{"formula": "PtPdSi", "sg": "Pm", "case": "Ge_Si defect (site 3 of 3), 1 in 12", "xc": "PBEsol", "DOS near E_F (about ±0.4 eV) [states/eV per atom]": 0.219}
{"formula": "TaSi2", "sg": "P3_212", "case": "Lu_Ta defect, 1 in 9", "xc": "HSE06", "DOS near E_F (about ±0.4 eV) [states/eV per atom]": 0.215}
{"formula": "La4As2SbBi", "sg": "P2/m", "case": "H_i⁰ defect, 32-atom cell", "xc": "r2SCAN", "remark": "doubtful: the average over energy may be far from the value at the Fermi level itself, and can even change the other way", "DOS near E_F (about ±0.4 eV) [states/eV per atom]": 0.335}
{"formula": "Ir4YBiO12", "sg": "C2/m", "xc": "PBEsol", "DOS near E_F (about ±0.4 eV) [states/eV per atom]": 0.664, "DOS spin polarization near E_F [%]": -9.40, "largest on-site spin moment [μ_B]": 0.448}
{"formula": "SrCu2O3", "sg": "Cmmm", "xc": "optPBE-vdW", "DOS near E_F (about ±0.4 eV) [states/eV per atom]": 0.308}
{"formula": "CoNi2Cu", "sg": "P4/mmm", "case": "Co_Cu⁰ defect, 32-atom cell", "xc": "r2SCAN", "DOS near E_F (about ±0.4 eV) [states/eV per atom]": 0.794, "DOS spin polarization near E_F [%]": -63.79, "net μ_spin per cell [μ_B]": 26.93, "largest on-site spin moment [μ_B]": 2.037}
{"formula": "NiPS", "sg": "P2_1/c", "xc": "SOGGA", "DOS near E_F (about ±0.4 eV) [states/eV per atom]": 0.566}
{"formula": "YSc2RhAl3Si2", "sg": "Amm2", "xc": "r2SCAN+D3(BJ)+SOC", "DOS near E_F (about ±0.4 eV) [states/eV per atom]": 0.317}
{"formula": "Ti2IrGe2", "sg": "P4/mnc", "xc": "SCAN+rVV10", "DOS near E_F (about ±0.4 eV) [states/eV per atom]": 0.623}
{"formula": "Ti3VO6", "sg": "Pm", "case": "Va_O⁰ defect (site 5 of 6), 30-atom cell", "xc": "PBEsol", "DOS near E_F (about ±0.4 eV) [states/eV per atom]": 0.479, "DOS spin polarization near E_F [%]": 0.58, "net μ_spin per cell [μ_B]": 0.492, "largest on-site spin moment [μ_B]": 0.251}
{"formula": "USbBi", "sg": "P4/nmm", "case": "neutral Bi vacancy, 24-atom cell", "xc": "PBEsol", "DOS near E_F (about ±0.4 eV) [states/eV per atom]": 2.331, "net μ_spin per cell [μ_B]": 0.002, "largest on-site spin moment [μ_B]": 1.964}
{"formula": "Sc4AsSb2Bi", "sg": "P2/m", "case": "Bi_As⁰ defect, 32-atom cell", "xc": "TM", "DOS near E_F (about ±0.4 eV) [states/eV per atom]": 0.213}
{"formula": "ZrMo2N3", "sg": "P6_3/mcm", "case": "Vac_Mo⁰ defect, 36-atom cell", "xc": "r2SCAN", "DOS near E_F (about ±0.4 eV) [states/eV per atom]": 0.383}
{"formula": "Pd2Au5Ag", "sg": "Pbam", "case": "Cd substituting for Au (site 1 of 3), 1 in 20", "xc": "BLYP", "DOS near E_F (about ±0.4 eV) [states/eV per atom]": 0.298}
{"formula": "YAuBi2", "sg": "P4/mmm", "case": "Pb_Bi defect, 1 in 16", "xc": "optB88-vdW", "DOS near E_F (about ±0.4 eV) [states/eV per atom]": 0.480}
{"formula": "La2Pd3AgP4", "sg": "P-4m2", "xc": "optB86b-vdW", "DOS near E_F (about ±0.4 eV) [states/eV per atom]": 0.341}
{"formula": "K3ZrTa2O9", "sg": "P-3m1", "case": "neutral O interstitial, 45-atom cell", "xc": "optB88-vdW", "DOS near E_F (about ±0.4 eV) [states/eV per atom]": 0.468}
{"formula": "Sc4As3Se", "sg": "Pm-3m", "case": "Br substituting for Se, 1 in 4", "xc": "SCAN", "DOS near E_F (about ±0.4 eV) [states/eV per atom]": 0.269}
{"formula": "YIr4Ga6", "sg": "I-42m", "xc": "PBEsol", "DOS near E_F (about ±0.4 eV) [states/eV per atom]": 0.531, "G_VRH [GPa]": 35.78, "VRH Young's modulus [GPa]": 99.50, "C11 [GPa]": 188.8, "C12 [GPa]": 138.3, "C13 [GPa]": 120.9}
{"formula": "TaMoCo4", "sg": "C2/m", "xc": "r2SCAN+rVV10", "DOS near E_F (about ±0.4 eV) [states/eV per atom]": 1.094, "DOS spin polarization near E_F [%]": -13.16, "largest on-site spin moment [μ_B]": 1.848}
{"formula": "Rh3Ni3Cu2Al8", "sg": "P4/mmm", "case": "Cu_Rh⁰ defect (site 1 of 3), 32-atom cell", "xc": "vdW-DF2", "DOS near E_F (about ±0.4 eV) [states/eV per atom]": 0.346}
{"formula": "SrPt3P", "sg": "C2/m", "case": "Ar_i⁰ defect, 30-atom cell", "xc": "rev-vdW-DF2", "DOS near E_F (about ±0.4 eV) [states/eV per atom]": 0.339}
{"formula": "LaZnAl2Si", "sg": "I4mm", "case": "Vac_La⁰ defect, 25-atom cell", "xc": "PBEsol", "DOS near E_F (about ±0.4 eV) [states/eV per atom]": 0.427}
{"formula": "Mg5Rh4Ga2", "sg": "P-1", "xc": "r2SCAN", "DOS near E_F (about ±0.4 eV) [states/eV per atom]": 0.252}
{"formula": "TaNi9Si2", "sg": "P4/mmm", "xc": "r2SCAN", "DOS near E_F (about ±0.4 eV) [states/eV per atom]": 0.448}
{"formula": "Ca2ZrPd9", "sg": "P4/mmm", "case": "Vac_Pd⁰ defect (site 3 of 4), 24-atom cell", "xc": "TM", "DOS near E_F (about ±0.4 eV) [states/eV per atom]": 0.600}
{"formula": "Hf6CN", "sg": "P-31c", "case": "C_i⁰ defect, 32-atom cell", "xc": "r2SCAN", "DOS near E_F (about ±0.4 eV) [states/eV per atom]": 0.659}
{"formula": "Ti13Si3", "sg": "Pmm2", "case": "As_Si defect (site 3 of 3), 1 in 6", "xc": "WC", "DOS near E_F (about ±0.4 eV) [states/eV per atom]": 1.164}
{"formula": "Mg2LaAg", "sg": "F-43m", "case": "Zn substituting for Mg (next to 4 Ag and 4 Mg), 1 in 16", "xc": "r2SCAN", "DOS near E_F (about ±0.4 eV) [states/eV per atom]": 0.564}
{"formula": "ZrTa2N4", "sg": "Cmcm", "case": "Vac_N⁰ defect (next to 2 Ta and 2 Zr), 42-atom cell", "xc": "r2SCAN", "DOS near E_F (about ±0.4 eV) [states/eV per atom]": 0.338}
{"formula": "VTaCSe2", "case": "Br_Se defect (next to 3 Ta) in a sheet, 12.5% Br", "xc": "GAM", "DOS near E_F (about ±0.4 eV) [states/eV per atom]": 0.315}
{"formula": "In6As5Sb", "sg": "P-1", "xc": "HSE06", "DOS near E_F (about ±0.4 eV) [states/eV per atom]": 0.396}